We ran PBEsol on Pb substituting for Zr in monoclinic ZrO2 in P21/c (1 in 8) and found that its length of lattice vector a is 5.153 Å, its unit-cell parameter b is 5.235 Å, its unit-cell edge length c is 5.332 Å, its average bond length at the dopant site (7 nearest neighbors) is 2.220 Å and its change in average atomic volume is 1.761 %.
We ran MACE-MPA-0 (machine-learned potential) on orthorhombic Ga6Au5Ag3 in Amm2, no. 38 (remark: doubtful: it relaxed to a cell whose proportions differ from the given one's by over 8%) and found that its highest Gamma-point phonon wavenumber of the calculated cell is 148.9 1/cm.
We ran r2SCAN-L on a neutral Pt vacancy (site 4 of 4) in Mn2Pt9Sn in P4/mmm (24-atom cell) and found that its mean density of states in a window of roughly ±0.4 eV centred on E_F is 0.683 states/eV per atom, its spin polarisation in the vicinity of the Fermi level is 17.57 %, its total magnetization of the cell is 17.62 μ_B and its largest local magnetic moment (spin contribution) is 3.965 μ_B.
We ran HSE06 on Cs2PdTeO6 in P-3m1 and found that its theoretical E_gap is 3.86 eV.